Simulation summary

Compound, Space group, Method, E above hull [meV atom⁻¹], E_coh [eV atom⁻¹], Crystal density [g/cm³], ΔEf with SOC [eV atom⁻¹]
Ra2Si5N8, "Pmn2_1, No. 31", r2SCAN, 13, 5.60, 6.04, -1.294
AgGa5Te8, P-42m, r2SCAN+rVV10, 6, 3.09, 5.71, -0.346